Computed values

Task: estimate the HSE06-D3(BJ)//r2SCAN+rVV10 result for the reaction O-[C4H12NSi]* + HfCl4 → O-HfCl3* + [C4H12NSi]Cl at a full inhibitor layer of bis(dimethylamino)dimethylsilane (bound by SiMe2(NMe2)2 + H* → SiC4H12N* + C2H7N; 1.7 per nm²) on amorphous HfO₂ surface with an OH density of 6.7 nm⁻² (in-plane cell area 1.19 nm²) (remark: not checked against measurements; one patch of a glass that a learned potential made).
Answer: reaction energy (from the separated reactants to the adsorbed products) -0.44 eV and reaction energy (from the separated reactants to the separated products) 0.16 eV

Task: estimate the PBE0-D3(BJ)//ωB97X-D3(BJ) result for gaseous NbS2 (name: niobium disulfide) (remark: not checked against measurements).
Answer: vertical ionization energy 8.02 eV, adiabatic ionization energy 7.99 eV, vertical electron affinity 1.96 eV, adiabatic electron affinity 2.18 eV and anion vertical detachment energy 2.43 eV

Task: estimate the r2SCAN meta-GGA result for Ir-for-Ru substitution in amorphous Ru₅₀Ta₅₀ (mean across local environments, one per site) (remark: a learned potential made the glass).
Answer: Bader charge of Ir -1.37 e, Bader volume of Ir 18.9 Å³, magnetic moment of Ir 0.0 μB and distance from Ir to its nearest atom 2.57 Å

Q: What does DFT-LDA give for antiparallel bilayer PtS₂ with AbC AcB stacking (4 GPa pressure applied perpendicular to the layers, first letter is the lowest site, anion sites in capitals) (remark: not checked against measurements)?
A: The interlayer spacing between the facing atomic planes is 2.348 Å, the electrostatic potential step (vacuum above minus below) is 181.8 mV, the interlayer shear mode of rigid layers is 31.0 cm-1, the interlayer breathing mode of rigid layers is 53.7 cm-1 and the mean electrostatic potential at the upper layer's atoms minus the lower's is 167.7 mV.

Task: estimate the r2SCAN+rVV10 result for an isolated Ti adatom at the A-type step (square microfacet) of Ru(0001) (remark: this method missed its lab check on metal adatoms; the slab's magnetism may be an artefact).
Answer: adsorption energy at the step's foot, from the free atom (negative if bound) -6.629 eV

Task: estimate the r2SCAN meta-GGA result for wurtzite GaN with La on 33.3% of the cation sites ((0001) film at -2% biaxial strain, one quasi-random Ga32La16N48 cell) (remark: not checked against measurements).
Answer: longitudinal sound speed along c at open circuit 5.81 km/s

Task: estimate the rev-vdW-DF2 result for the reaction Mo(CH2CHCH2)Cp(CO)2* → Mo(CH2CHCH2)(CO)2* + (Cp)* on Mo(110) precovered with 1.7 CH2CHCH2 per nm² (slab cell with a surface area of 1.75 nm²) (remark: this method missed its lab check on clean surfaces' barriers; an adsorbed state may be short-lived; a lower path may have been missed; only an estimate, as no saddle converged; DFT didn't follow the whole path).
Answer: activation barrier from the adsorbed reactant 2.95 eV

Task: estimate the B2GP-PLYP-D3(BJ)//ωB97X-D3(BJ) result for the gas-phase dissociative electron attachment e⁻ + SnCl3(StBu) → SnCl3⁻ + StBu (remark: not checked against measurements).
Answer: thermochemical threshold energy at 0 K -1.25 eV

Task: estimate the optB88-vdW//r2SCAN+rVV10 result for the reaction O-[C3H9Si]* + MoCp2H2 → O-MoH(C5H5)2* + [C3H9Si]H (MoCp2H2 = bis(cyclopentadienyl)dihydridomolybdenum) at a full inhibitor layer of (dimethylamino)trimethylsilane (bound by SiMe3(NMe2) + H* → SiC3H9* + C2H7N; 2.7 per nm²), less one molecule per cell, on amorphous Al₂O₃ surface with an OH density of 7.2 nm⁻² (in-plane cell area 1.11 nm²) (remark: not checked against measurements; from a constrained structure, not a true saddle; one patch of a glass that a learned potential made; the slab has a lower form).
Answer: transition-state energy (relative to the separated reactants) 2.08 eV and activation barrier (from the adsorbed state) 3.17 eV

Task: estimate the LAK on r2SCAN geometries result for an O atom (bonded to 2 Ga and 1 Zn at 1.86 to 1.98 Å) in amorphous Ga-Zn oxide (Ga:Zn = 1:1) (defect-free, quenched sample 1) (remark: such values missed their lab check; a learned potential made the glass).
Answer: quadrupole coupling C_Q of ¹⁷O 4.64 MHz

Task: estimate the HSE06 hybrid DFT result for oxygen interstitial defect in a-Ga-Zn-O, Ga/Zn = 5/1 (at a site where it rests at charge 0 as a peroxide ion, with O bonded to Ga at 1.82 Å, and O bonded to Zn at 1.92 Å, Ga at 1.92 Å) (remark: a learned potential made the glass; not checked against measurements, and a related check on crystals missed; a single hole may be bound too weakly; one site in one model).
Answer: effective correlation energy U -0.29 eV

Q: What does ωB97X-D3(BJ) give for the gas-phase addition MoOF4 + SiH4 → Mo(SiH3)(OH)F4 (remark: a species has a lower, rearranged form)?
A: The Hirshfeld charge on the Mo in the product is 0.93 e.

Task: estimate the r2SCAN+rVV10 result for the reaction O-Ga(NMe2)2* + H2O → O-Ga(NMe2)(OH)* + HNMe2 (co-reactant's ligand exchange; following O-H* + Ga(NMe2)3 → O-Ga(NMe2)2* + HNMe2; the grafted Ga is bonded to one O and one OH of the surface) on amorphous InGaZnO₄ surface with an OH density of 6.9 nm⁻² (in-plane supercell area 1.16 nm²) (remark: one patch of a glass that a learned potential made).
Answer: length of the new Ga-O bond in the product 1.82 Å

Q: What does PBE0-D3(BJ) give for gaseous WCl5(SMe2)?
A: The dipole moment is 5.74 D, the HOMO energy is -6.59 eV, the computed HOMO-LUMO gap is 2.44 eV, the zero-point energy is 222.3 kJ/mol, the standard entropy at 298 K is 523 J/(mol K) and the harmonic wavenumber of the strongest infrared band is 349 cm-1.

Task: estimate the scalar-relativistic LDA result for a two-atom system of uncharged Li and F in free space (lowest-energy state found, with respect to the isolated atoms) (remark: not checked against measurements).
Answer: interaction energy (0.25 Å apart) 431.4 eV, interaction energy (0.3 Å apart) 283.4 eV, interaction energy (0.35 Å apart) 194.3 eV, interaction energy (0.4 Å apart) 138.7 eV, interaction energy (0.45 Å apart) 103.1 eV and interaction energy (0.5 Å apart) 79.51 eV

Task: estimate the r2SCAN ΔSCF result for an In atom (neighbours O at 2.06, 2.09, 2.25 and 2.49 Å; H at 1.82 Å; nearest metal Zn at 3.28 Å; 1.82 Å from the defect) at interstitial H (charge -1; as H on metal; nearest metals In at 1.8 Å, In at 2.0 Å, Ga at 2.8 Å, Zn at 3.3 Å and Zn at 3.4 Å) in amorphous mixed oxide of indium, gallium and zinc in the atomic proportions 4:2:3 (remark: not checked against measurements; a learned potential made the glass; usually not the lowest form at this charge; includes a lasting rearrangement of the glass; without the cell's charged background, about 0.2 eV higher per unit of positive charge).
Answer: core-level In 3d binding-energy shift (relative to its element's mean in the defect-free film) 0.23 eV